* amorphous InGaZnO4 (cooled at 270 K/ps), O atom (bonded to 3 In and 1 Zn; 2.54 Å from the defect) at an O vacancy holding one H (charge -1; as H on metal; the missing O was bonded to 1 In, 1 Ga and 2 Zn; nearest metals Ga at 1.7 Å, Zn at 1.9 Å, In at 2.1 Å, Zn at 2.2 Å and Zn at 3.4 Å): r2SCAN (remark: not checked against measurements; a learned potential made the glass; metals trap two of the electrons, and in HSE06 such forms are almost never as stable as charge +1; without the cell's charged background, about 0.2 eV higher per unit of positive charge; with the core hole its sign may differ) O 1s binding energy shift in the initial-state approximation, relative to the O mean in the pristine film 0.42 eV, O 1s binding energy shift without final-state effects, relative to the same atom in the absence of the defect 0.20 eV
* amorphous In-Ga-Zn-O (In:Ga:Zn = 5:1:6), O atom (neighbours Zn at 2.01 Å (which has 4 O), Zn at 2.03 Å (5 O), Zn at 2.04 Å (3 O), Zn at 2.05 Å (5 O); 3.37 Å from the defect) at an O vacancy with one H 2.4 Å away (charge -1; as H on metal; the missing O was bonded to 1 In and 2 Zn; the metals nearest to the vacant site are Zn at 1.5 Å, Zn at 1.6 Å, In at 2.4 Å, Zn at 2.8 Å and Zn at 2.9 Å): r2SCAN (remark: not checked against measurements; a learned potential made the glass; it may ionize in a larger cell; metals trap two of the electrons, and in HSE06 such forms are almost never as stable as charge +1; without the cell's charged background, about 0.2 eV higher per unit of positive charge; with the core hole its sign may differ) O 1s binding energy shift in the initial-state approximation, relative to the O mean in the pristine film -0.35 eV, O 1s binding energy shift without final-state effects, relative to the same atom in the absence of the defect -0.42 eV
* amorphous gallium zinc oxide with an atomic Ga:Zn ratio of 1:1, O atom (bonded to 1 Ga and 2 Zn; 3.13 Å from the defect) at interstitial H (charge -1; as H on metal; nearest metals Zn at 1.6 Å, Ga at 2.1 Å, Ga at 2.4 Å, Zn at 3.0 Å and Zn at 3.1 Å): r2SCAN (remark: not checked against measurements; a learned potential made the glass; usually not the lowest form at this charge; without the cell's charged background, about 0.2 eV higher per unit of positive charge; with the core hole its sign may differ) O 1s binding energy shift in the initial-state approximation, relative to the O mean in the pristine film -0.39 eV, O 1s binding energy shift without final-state effects, relative to the same atom in the absence of the defect -0.01 eV
* amorphous gallium zinc oxide with an atomic Ga:Zn ratio of 5:1, O atom (bonded to 3 Ga; 3.18 Å from the defect) at an O vacancy (charge +2; the missing O was bonded to 3 Ga; nearest metals Ga at 1.8 Å, Ga at 2.4 Å, Ga at 2.6 Å, Ga at 2.9 Å and Ga at 3.3 Å): r2SCAN (remark: not checked against measurements; a learned potential made the glass; includes a lasting rearrangement of the glass; without the cell's charged background, about 0.2 eV higher per unit of positive charge; with the core hole its sign may differ) O 1s binding energy shift in the initial-state approximation, relative to the O mean in the pristine film 0.23 eV, O 1s binding energy shift without final-state effects, relative to the same atom in the absence of the defect -0.28 eV